{"compound": "HCOO adsorbed on Mo(110) precovered with 1.7 PhEt per nm²", "system": "1.75 nm² cell, PhEt: ethylbenzene", "method": "rev-vdW-DF2", "remark": "the search may have missed a lower arrangement of the layer", "shortest bond from adsorbate O to surface Mo [Å]": 2.15, "shortest bond from adsorbate C to surface Mo [Å]": 2.28, "O-C bond length within the adsorbate [Å]": 1.38, "C-H bond length within the adsorbate [Å]": 1.10}
{"compound": "monoclinic hafnia", "system": "interstitial ruthenium atom (Ru(i)), net spin 0 μB at charge 0 and 1 μB at charge -1, in a metastable form at charge 0", "method": "DD-r2SCAN", "remark": "one charge is never the lowest (negative U)", "mass-weighted displacement ΔQ between the charge states (0/-1) [amu^½ Å]": 4.41, "largest displacement of an atom between the charge states (0/-1) [Å]": 0.53}
{"compound": "bixbyite indium(III) oxide", "space_group": "Ia-3", "system": "hafnium–oxygen complex (Hf(In)–O(i)), charge -1, on the In site with 6 O at 2.13 to 2.23 Å, atom: Hf with 7 O at 2.02 to 2.34 Å, part of the defect", "method": "HSE06 ΔSCF on r2SCAN geometries", "remark": "such values missed their lab check, which had only other elements; the frozen core may make Hf's shifts 10 to 20% too large", "core-level Hf 4f binding-energy shift (relative to Hf on In's site at charge +1) [eV]": -1.13}
{"compound": "orthorhombic Ni3Sb", "system": "(011) top surface, current along [100], single crystal with fully diffuse surfaces, with the a axis shorter than b", "method": "r2SCAN + a Boltzmann size-effect model", "remark": "not checked against measurements; its bulk resistivity comes from a calculation that missed its lab check", "thin-film resistivity at 295 K (5 nm thick) [μΩ cm]": 14.5, "thin-film resistivity at 295 K (10 nm thick) [μΩ cm]": 11.6, "thin-film resistivity at 295 K (20 nm thick) [μΩ cm]": 10.1}
{"compound": "amorphous InGaZnO4 of low density (5.53 g/cm³)", "system": "O atom (bonded to 2 In and 1 Zn; 3.47 Å from the defect) at an O vacancy (charge 0; the missing O was bonded to 3 In and 1 Ga; nearest metals In at 1.5 Å, Ga at 1.8 Å, In at 2.6 Å, In at 2.7 Å and Ga at 3.2 Å)", "method": "HSE06 on r2SCAN geometries", "remark": "such values missed their lab check; a learned potential made the glass; includes a lasting rearrangement of the glass", "quadrupole coupling C_Q of ¹⁷O [MHz]": 5.28}
{"compound": "amorphous Al2O3 surface bearing 7.2 OH groups per nm²", "system": "reaction O-H* + ZnEt2 → O-ZnEt* + C2H6 (ZnEt2 = diethylzinc), 1.11 nm² cell, gas at 10 Pa", "method": "transition-state theory on optB88-vdW//r2SCAN+rVV10", "remark": "r2SCAN+rVV10 missed its lab check on sticking probabilities; one patch of a glass that a learned potential made; the slab has a lower form", "log10 of the net rate per site in s⁻¹, ignoring competing reactions (150 °C)": 4.4, "log10 of the net rate per site in s⁻¹, ignoring competing reactions (250 °C)": 4.2, "log10 of the net rate per site in s⁻¹, ignoring competing reactions (350 °C)": 3.9, "log10 of the net rate per site in s⁻¹, ignoring competing reactions (450 °C)": 3.3}
{"compound": "bare Cu(111) vs. a-HfO2 (6.7 OH/nm²)", "system": "initial uptake of HfI4 after the inhibitor 3-hexyne (100 Pa; a layer with a one-molecule gap in each cell wherever it stays), precursor at 10 Pa", "method": "transition-state theory on rev-vdW-DF2//r2SCAN+rVV10 (no better than guessing on published processes)", "remark": "this method missed its lab check on sticking probabilities; first steps on ideal surfaces, not a film's selectivity; one patch of a glass that a learned potential made; this approach missed its lab check on selectivity; uptake on Cu(111) may be too high; uptake on HfO2 may be too high", "log10 of the uptake rate on Cu(111) over that on HfO2 (150 °C)": 0.0, "log10 of the uptake rate on Cu(111) over that on HfO2 (250 °C)": 0.0, "log10 of the uptake rate on Cu(111) over that on HfO2 (350 °C)": -0.9}
{"compound": "single interstitial Rh atom in a-Ni50Ta50", "system": "relaxed from the largest voids, mean over sites", "method": "PBEsol on r2SCAN geometries", "remark": "the same calculation in r2SCAN missed its lab check; a learned potential made the glass; other atoms move most in some hops; single hops understate the barrier to diffusion", "barrier of the easiest single hop [eV]": 1.72}
{"compound": "clean Si(001)-2×1 with +1.5% in-plane biaxial strain", "system": "reaction Si2H6(g) → SiH3* + SiH3* (dissociative adsorption; the two halves go to the two atoms of one dimer) at whichever two nearby dimer atoms give the lowest path (bare Si and bare Si), 2.44 nm² cell", "method": "HSE06-D3(BJ)//r2SCAN+rVV10", "remark": "not checked against measurements", "adsorption energy before reaction (negative if bound) [eV]": -0.75, "reaction energy (from the separated reactants to the product) [eV]": -2.77}
{"compound": "amorphous silicon oxycarbide with 9% C and no H (modelled as Si42C10O64)", "system": "reaction Si-O + H2O → Si-OH + H-O of one molecule with one Si-O bond, at one 1.67 Å bond picked for a low transition state, with the attacked Si bonded to 4 O, and the leaving O to 2 Si at an angle of 133° to the bond, with the molecule beside it, before it reacts", "method": "r2SCAN+rVV10", "remark": "the glass is a bond-switching model; other bonds change too", "distance from the attacked Si to the leaving O [Å]": 1.67, "distance from the attacked Si to the molecule's O [Å]": 5.48, "distance from the molecule's O to the transferred H [Å]": 0.97, "distance from the leaving O to the transferred H [Å]": 4.54}
{"compound": "H2PO4⁻-promoted Si–O bond hydrolysis of the SiO2 cluster model SiF3-OSi(OH)3 in water", "system": "3 further explicit waters, etchant at 1 mol/L, associative path", "method": "PBE0-D3(BJ)/SMD//B3LYP-D4", "remark": "this method missed its lab check; a lower path may exist", "Gibbs energy barrier at 25 °C (largest rise from the reactants or any minimum reached first) [kJ/mol]": 49.0, "log10 of the Eyring rate per bond in s⁻¹ (25 °C, 1 mol/L of etchant)": 4.2}
{"compound": "near-interface N_O after H addition in a stack of amorphous Al2O3 on (001)-oriented bixbyite In2O3", "system": "0.1 Å into the bixbyite In2O3 from interface 1", "method": "TASK", "remark": "one site in one model; the passivant doesn't stay bonded at the defect; includes a wider rearrangement of the stack; the same calculation in HSE06 missed its lab check", "transition level above valence band of bixbyite In2O3 (+4/0) [eV]": 0.37}
{"compound": "single Mo adatom on the Ta(110) surface alloy with 25 at.% Pd in the outermost layer", "method": "r2SCAN+rVV10", "remark": "the added element's arrangement is assumed", "distance to the nearest Ta atom (at its lowest site) [Å]": 2.42, "height above the clean surface's outermost atom (at its lowest site) [Å]": 1.37, "Bader charge (at its lowest site) [e]": -0.33, "magnitude of its Hirshfeld spin moment (at its lowest site) [μB]": 0.00}
{"compound": "substrate-free ultrathin film of anatase-type TiO2 (parent space group I41/amd, (100) orientation, 6 cation layers)", "system": "bare", "method": "one-shot HSE06 on r2SCAN+rVV10 orbitals and geometries", "remark": "not checked against measurements; these methods wrongly put other TiO2 phases below rutile", "energy relative to the bulk rutile (P42/mnm) phase [meV per cation]": 158.8, "energy of the crystal that it was cut from relative to the bulk rutile (P42/mnm) phase [meV per cation]": -90.5}
{"compound": "Cu self-diffusion along the coincidence interface of Cu(111) with two sheets of graphene", "system": "matched at 12:13 surface cells, rotated by 16.1°, graphene strained by -1.5% and -1.5%", "method": "r2SCAN+rVV10", "remark": "the same calculation in r2SCAN missed its lab check; an idealized interface", "migration barrier of the Cu vacancy (along [-101]) [eV]": 0.65, "migration barrier of the Cu vacancy (along [1-21]) [eV]": 0.65, "migration barrier of the Cu self-interstitial (along [-101]) [eV]": 0.06, "migration barrier of the Cu self-interstitial (along [1-21]) [eV]": 0.06}
{"compound": "the reaction CH3CH(CH3)NCCH* → CH3C(CH3)NCCH* + H* on Co/Si-terminated CoSi(100)", "method": "r2SCAN+rVV10//rev-vdW-DF2", "remark": "the same calculation in rev-vdW-DF2 missed its lab check; the slab's lower magnetic state isn't used", "activation barrier from the adsorbed reactant [eV]": 1.15}